DFT results

Q: What does rev-vdW-DF2 give for substitutional I on the S site (I(S)) (site 4 of 7) in trigonal S7TaTeW3 (P3m1) (1 in 28)?
A: The near-Fermi-level density of states (DOS, window half-width ≈ 0.4 eV) is 0.303 states/eV per atom.

Q: What does hybrid DFT (HSE06) give for orthorhombic BiO4Sc (Cmmm)?
A: The shear modulus (VRH average) is 83.80 GPa, the polycrystalline Young's modulus (Hill) is 216.2 GPa, the Hill-averaged Poisson ratio is 0.290, the longitudinal sound velocity vl (polycrystalline) is 6.402 km/s, the transverse elastic wave velocity in the polycrystal is 3.482 km/s and the θD^el is 495.3 K.